{"compound": "LaLu3S4F4", "space_group": "Imm2", "method": "r²SCAN+D4", "remark": "doubtful: it includes the strain energy of another functional's geometry", "alloy formation enthalpy from the P63/mmc parent compounds LaSF and LuSF [meV atom⁻¹]": 22.89}